Simulation summary

crystal  symmetry  case  method  remark  result
PtSSe  C2/m, #12  free-standing 2D crystal, 2 layers  HSE06+D3  -  mean distance to the closest neighbouring atom 2.408 angstrom; distance between the outermost atomic planes 8.066 angstrom; mean interlayer d-spacing 5.381 angstrom
C11b Cr2Al  I4/mmm, #139  substitutional Ni on the Al site (NiAl), 11.1% Ni  PBEsol  -  near-Fermi-level density of states (DOS, window half-width ≈ 0.4 eV) 0.839 states/eV per atom
MgY3Ir2RhZn2  Amm2, #38  (010) face, 12.3 Å film  r2SCAN+SOC  -  near-Fermi-level density of states (DOS, window half-width ≈ 0.2 eV) 0.347 states/eV per atom
HfTiPd4Al2  P-6m2, #187  -  HISS  -  computed energy band gap 0.00 eV
TaPd2  Immm, #71  substitutional Pt on the Pd site (PtPd), 1 in 18  BLYP  doubtful: it includes the strain energy of another functional's geometry  substitution energy E_sub -0.56 eV
Sr3Mg4Y  P4/mmm, #123  neutral Sr antisite on the Y site (SrY), 32-atom cell, from the pure elements  PBEsol  -  defect formation enthalpy ΔH_f 0.10 eV
MgCd2Cl6  C2/m, #12  -  SevenNet-l3i5+D3(BJ) (machine-learned potential)  -  volume 24.1 Å³/atom
NiSnSb  Pmn21, #31  -  r2SCAN  -  volume 20.8 Å³/atom
In2Ga2PAs3  Cmm2, #35  substitutional Mg on the In site (MgIn), 1 in 8  SG4  -  computed widest gap in the density of states around E_F 0.219 eV; computed gap between the highest occupied and lowest unoccupied levels 0.000 eV
Mo5Ge3C  P63/mcm, #193  neutral Ge-site vacancy (VGe), 36-atom cell  LAK  -  near-Fermi-level density of states (DOS, window half-width ≈ 0.4 eV) 0.722 states/eV per atom
In7P4As3  P1  -  HSE06  -  computed widest gap in the density of states around E_F 0.910 eV; computed gap between the highest occupied and lowest unoccupied levels 0.910 eV
GaBr2  -  (001)-cut slab, about 10 Å thick  HSE06  -  computed energy band gap 3.98 eV
Pb3SeTe2  Pmmn, #59  -  HSE06  -  cell length a 4.509 angstrom; lattice parameter b 6.435 angstrom; c lattice constant 13.56 angstrom; D_calc 8.068 g/cm3; mean distance to the closest neighbouring atom 3.154 angstrom; separation of the closest pair of atoms 3.087 angstrom
TiGeO4  Pmmm, #47  substitutional N on the O site (NO) (next to 3 Ge), 6.25% N  vdW-DF-C09  -  total magnetic moment per cell 1 Bohr magnetons; maximum site-projected spin moment 0.830 Bohr magnetons
LuCuAl  P-62m, #189  (10-10) face, 18.1 Å film  r2SCAN  -  workfunction 3.47 eV
Ti3WSi4  Pmmm, #47  -  TM  -  computed energy band gap 0.00 eV
Ga3NPAs  P3m1, #156  neutral P-site vacancy (VP) (site 1 of 2), 48-atom cell, from the pure elements  r2SCAN+D3(BJ)-ATM  doubtful  defect formation enthalpy ΔH_f 3.28 eV
Sc3Te2Se2  C2/m, #12  -  r2SCAN+SOC  doubtful: it includes the strain energy of another functional's geometry  heat of formation -1.70 eV/atom
Cu4In3Sn  Pmm2, #25  substitutional Pb on the In site (PbIn) (site 2 of 3), 1 in 12  PBEsol  -  substitution energy E_sub 0.31 eV
In3Ga2Al3N8  Cmm2, #35  -  PBEsol  -  computed widest gap in the density of states around E_F 1.109 eV; computed gap between the highest occupied and lowest unoccupied levels 1.109 eV
CaZn11  I41/amd  -  MACE-MPA-0 (machine-learned potential)  -  heat of formation -0.16 eV/atom
CaY2As2  P4/mbm, #127  (100) face, 11.6 Å film  HSE06  -  workfunction 3.54 eV
Ir4Co6AgRh  Fmm2, #42  -  PBEsol+DMFT  -  largest local d moment surviving at long times in the paramagnet 0.993 Bohr magnetons; largest equal-time local magnetic moment of any d shell 1.699 Bohr magnetons; mass enhancement m*/m 2.004
Sc5In3N8  Cmmm, #65  neutral Sc antisite on the In site (ScIn) (site 3 of 3), 32-atom cell, from the pure elements  PBEsol  -  defect formation enthalpy ΔH_f -4.66 eV